β-Si3N4 (0001) slab with 6.0 surface NH2 and 6.0 surface NH per square nanometer, etch step (*N)2SiF2 + FNO(g) → (*N)SiF3 + *N(NO) (FNO breaking the Si-N back bond; once the site has reacted with 1 HF; the site also has a dative bond to *NH2), surface area of 1.50 nm² per cell
functional: RPBE//r²SCAN+rVV10
remark: not checked against measurements; other bonds change too
best-site reaction energy, ΔE_r, with the separated reactants as the zero of energy: 0.15 eV

Cu(111) (clean surface), reaction [C2H3O2]* + Hf(MeCp)2Me(OMe) → Me* + [C2H3O2]Hf(MeCp)2(OMe)* (Hf(MeCp)2Me(OMe) = methoxo(methyl)bis(methylcyclopentadienyl)hafnium) at a full inhibitor layer of acetic acid (bound by AcOH → C2H3O2* + ½ H2; 6.7 per nm²), less one molecule per cell,, A = 1.48 nm² per cell
functional: r²SCAN+rVV10
remark: not checked against measurements
final-state energy with products adsorbed, relative to reactants at infinite separation: -1.06 eV

CH3C(C)CH2* dissociation to CH3C(C)CH* + H* at the (10-11) surface of ruthenium
functional: RPBE//rev-vdW-DF2
remark: not checked against measurements
energy change of the surface reaction, each species adsorbed on its own: -0.47 eV

the reaction SiBr3N(CH3)2* → N(CH3)2* + SiBr3* on Si-terminated TaSi2(10-12)
functional: optB88-vdW//rev-vdW-DF2
remark: not checked against measurements
energy change of the surface reaction, each species adsorbed on its own: -0.95 eV

clean W(110) slab, etch step ClF3(g) → Cl (on 3 W) + F (on 1 W) + 2 F (each on 2 W) (ClF3 breaking its Cl-F bond), surface area of 1.13 nm² per cell
functional: r²SCAN+rVV10
remark: not checked against measurements
energy of reaction, separated reactants to product: -13.03 eV

loss of one H atom from adsorbed CH3C to the surface, forming CH2C* and H*, on Al-terminated Al3Ta(110)
functional: r²SCAN+rVV10//rev-vdW-DF2
remark: not checked against measurements
energy change of the surface reaction, each species adsorbed on its own: 0.54 eV

methylated amorphous SiO2 (a model of SiOCH), with 2.8 Si-CH3 and 1.4 OH per nm², reaction O-H* + Ru(EtCp)(NC4H4) → O-Ru(NC4H4)* + EtCpH (Ru(EtCp)(NC4H4) = (ethylcyclopentadienyl)(pyrrolyl)ruthenium), 1.45 nm² cell
functional: optB88-vdW//r²SCAN+rVV10
remark: not checked against measurements; one patch of a glass that a learned potential made; the slab may have a lower form
final-state energy with products adsorbed, relative to reactants at infinite separation: 0.05 eV
reaction energy including product desorption, relative to the separated reactants: 1.97 eV
by-product desorption energy: 1.92 eV

reaction CH2CNCH* + O* → CH2CNC* + OH* on the Ir(111) surface
functional: optB88-vdW//rev-vdW-DF2
remark: not checked against measurements
energy change of the surface reaction, each species adsorbed on its own: 0.52 eV

COOH* dissociation to COH* + O* at the (111) surface of molybdenum
functional: RPBE//rev-vdW-DF2
remark: not checked against measurements
energy change of the surface reaction, each species adsorbed on its own: -0.34 eV

Al–H bond cleavage in AlH(N(CH3)3)* to form Al(N(CH3)3)* and H* on Pt(111)
functional: r²SCAN+rVV10//rev-vdW-DF2
remark: this method puts whole depositions too far uphill; a pose with a barely broken bond is lower
energy change of the surface reaction, each species adsorbed on its own: -0.97 eV

a-HfO2 slab with 6.7 surface OH per nm², reaction [C4H4N]* + HfCp(NMe2)3 → NMe2* + [C4H4N]Hf(C5H5)(NMe2)2 (HfCp(NMe2)3 = (cyclopentadienyl)tris(dimethylamido)hafnium) at a full inhibitor layer of pyrrole (bound by pyrrole + OH* → C4H4N* + H2O; 3.3 per nm²), less one molecule per cell,, A = 1.19 nm² per cell
functional: ωB97M-V//r²SCAN+rVV10
remark: not checked against measurements; one patch of a glass that a learned potential made
final-state energy with products adsorbed, relative to reactants at infinite separation: -1.33 eV
reaction energy including product desorption, relative to the separated reactants: -0.02 eV

the reaction CH2NH* → CH2* + NH* on Rh(111)
functional: r²SCAN+rVV10//rev-vdW-DF2
remark: not checked against measurements; the slab's lower magnetic state isn't used
energy change of the surface reaction, each species adsorbed on its own: -0.39 eV

dissociation of adsorbed SiH3SiH2SiH2 into adsorbed SiH2SiH2 and SiH3 on Si-terminated ZrSi2(021) (lattice parameters c < a < b)
functional: r²SCAN+rVV10//rev-vdW-DF2
remark: not checked against measurements
energy change of the surface reaction, each species adsorbed on its own: -1.81 eV

a-TiO2 slab with 4.1 surface OH per nm², reaction O-[C3H9Si]* + Ti(NMe2)4 → O-Ti(NMe2)3* + [C3H9Si]NMe2 (Ti(NMe2)4 = tetrakis(dimethylamido)titanium) at a full inhibitor layer of (dimethylamino)trimethylsilane (bound by SiMe3(NMe2) + H* → SiC3H9* + C2H7N; 3.4 per nm²), A = 1.46 nm² per cell
functional: optB88-vdW//r²SCAN+rVV10
remark: not checked against measurements; one patch of a glass that a learned potential made; the separated products may be too high
reaction energy including product desorption, relative to the separated reactants: -0.50 eV

reaction Ti(N(CH3)2)3(Cp)* → Ti(cyclo[CCHCHCHCH])(N(CH3)2)3* + H* on Al-terminated Al3Ti(110)
functional: RPBE//rev-vdW-DF2
remark: this method puts whole depositions too far uphill
energy change of the surface reaction, each species adsorbed on its own: 0.52 eV

Al2O3 with an amorphous structure, reaction Al-O + HCl → Al-Cl + H-O of one molecule with one Al-O bond, for cleavage of one 1.77 Å bond selected for a low transition-state energy, where the attacked Al has 4 O neighbors and the departing O has 3 Al neighbors, with angles of 91° and 138° to the bond at that O
functional: rev-vdW-DF2 on r²SCAN+rVV10 geometries
remark: the same calculation in r2SCAN+rVV10 missed its lab check on reaction energies; a learned potential made the glass; other bonds change too; the search is unsure in glasses with a metal; the molecule falls apart with next to no barrier; the attacked bond doesn't fully break
overall reaction energy from the free gas molecule and guest-free glass to the product (negative if downhill): -0.01 eV

(0001) face of 4H-SiC with a single OH on every outermost silicon, reaction O-H* + MoCl5 → O-MoCl4* + HCl, A = 0.98 nm² per cell
functional: HSE06-D3(BJ)//r²SCAN+rVV10
remark: not checked against measurements; on the hexagonally stacked one of this polytype's two terraces
final-state energy with products adsorbed, relative to reactants at infinite separation: -0.74 eV
reaction energy including product desorption, relative to the separated reactants: -0.41 eV
by-product desorption energy: 0.33 eV

reaction Ni(NO)* → Ni* + NO* on Ni-terminated δ-Ni2Si(100) (axes b < a < c)
functional: rev-vdW-DF2
remark: this method puts whole depositions too far uphill
energy change of the surface reaction, each species adsorbed on its own: 0.09 eV

the reaction MoH2Cp2* → MoHCp2* + H* on Si-terminated Mo3Si(110)
functional: RPBE//rev-vdW-DF2
remark: this method puts whole depositions too far uphill
energy change of the surface reaction, each species adsorbed on its own: -0.06 eV

the reaction Al(C2H5)3Cl* + Cu* → Al(C2H5)2Cl* + Cu(C2H5)* on Al-terminated θ-CuAl2(001)
functional: rev-vdW-DF2
remark: this method puts whole depositions too far uphill; the surface itself rearranges
energy change of the surface reaction, each species adsorbed on its own: -0.39 eV

loss of one H atom from adsorbed CH2C(CH2)C(CH2)CH2 to the surface, forming CH2C(CH)C(CH2)CH2* and H*, on Al-terminated RuAl(100)
functional: rev-vdW-DF2
remark: not checked against measurements
energy change of the surface reaction, each species adsorbed on its own: 1.34 eV

amorphous InGaZnO4 with an areal OH density of 6.9 groups/nm², reaction O-H* + O-MoF5* → (O)2MoF4* + HF (later ligand exchange; following O-H* + MoF6 → O-MoF5* + HF; the grafted Mo is bonded to one O and one OH of the surface), A = 1.16 nm² per surface cell
functional: HSE06-D3(BJ)//r²SCAN+rVV10
remark: not checked against measurements; one patch of a glass that a learned potential made
ΔE_rxn (separated products): 0.82 eV
ΔE_rxn (separated products, best site found): 0.42 eV
reaction energy with products still adsorbed: 0.44 eV
product desorption energy: 0.38 eV

OH-terminated disordered RuO2 layer on Ru(0001) at 3.8 OH/nm², modelling native ruthenium oxide, reaction BuSH → SBu* + H* (by S-H scission; BuSH = butanethiol), A = 1.57 nm² per cell
functional: optB88-vdW//r²SCAN+rVV10
remark: not checked against measurements; its electronic state is in doubt; one patch of a glass that a learned potential made
final-state energy with products adsorbed, relative to reactants at infinite separation: -1.47 eV

bond scission in adsorbed C2H6 to give 2 CH3* on Ni(111)
functional: rev-vdW-DF2
remark: not checked against measurements
energy change of the surface reaction, each species adsorbed on its own: 0.07 eV

SiCl2I2(ads) → SiCl2I(ads) + I(ads) on Si-terminated RhSi(011) (MnP type, axes b < a < c)
functional: RPBE//rev-vdW-DF2
remark: not checked against measurements
energy change of the surface reaction, each species adsorbed on its own: -1.04 eV

elementary step CH3NH* → CH3N* + H* at the Hf/N-terminated (100) surface of HfN
functional: RPBE//rev-vdW-DF2
remark: not checked against measurements; the program warned about an electronic state
energy change of the surface reaction, each species adsorbed on its own: 0.06 eV

otherwise clean Si(001)-2×1, reaction F* + H* → HF(g) (recombinative desorption) at the two atoms of one dimer (Ge-F and Ge-H), 2.36 nm² cell
functional: HSE06-D3(BJ)//r²SCAN+rVV10
remark: not checked against measurements
ΔE_rxn (separated products): 1.45 eV
reaction energy with products still adsorbed: 1.21 eV
product desorption energy: 0.24 eV

clean C54-TiSi2(001), reaction Hf(NMe2)4 → C8H23HfN4* + H* (by C-H scission; Hf(NMe2)4 = tetrakis(dimethylamido)hafnium) at a full inhibitor layer of trimethoxy(propyl)silane (bound by Si(nPr)(OMe)3 → SiC5H13O2* + CH3O*; 1.3 per nm²), A = 1.57 nm² per cell
functional: r²SCAN+rVV10
remark: not checked against measurements; the slab has a lower form
final-state energy with products adsorbed, relative to reactants at infinite separation: -0.01 eV

cyclo[CH(SiCl2)CHCHCHCH]* → C5H5* + SiCl2* on the Si-terminated IrSi(011) surface (b < a < c)
functional: r²SCAN+rVV10//rev-vdW-DF2
remark: not checked against measurements
energy change of the surface reaction, each species adsorbed on its own: 0.39 eV

Si(100)-(2×1), with one H on each dimer atom, etch step H(g) → H (on the site's own Si), with the surface's Ge-Si (the named bond) parted (the first reaction of H• near the Si-Ge back bond of (*Ge)(*Si)(*SiH)SiH; Ge in place of one of the site's Si neighbours), 1.18 nm² cell
functional: HSE06-D3(BJ)//r²SCAN+rVV10
remark: not checked against measurements
energy of reaction, separated reactants to product: -1.04 eV

elementary step MoF5* + SiCl3* → MoF4* + SiCl3F* on Si-terminated tetragonal MoSi2(112)
functional: optB88-vdW//rev-vdW-DF2
remark: this method puts whole depositions too far uphill
energy change of the surface reaction, each species adsorbed on its own: 0.28 eV

amorphous Si28B6P4O75 (BPSG, 3 B : 2 P : 14 Si), reaction P=O + NH3 → P(NH2)-OH of one molecule with one P=O bond, at one 1.45 Å bond picked for a low transition state, with the attacked P bonded to O at 1.45, O at 1.56, O at 1.57 and O at 1.58 Å, and the double bond's O to P at 1.45 Å, the 2nd of 2 such
functional: rev-vdW-DF2 on r²SCAN+rVV10 geometries
remark: the same calculation in r2SCAN+rVV10 missed its lab check on reaction energies; the glass is a bond-switching model
overall reaction energy from the free gas molecule and guest-free glass to the product (negative if downhill): 0.25 eV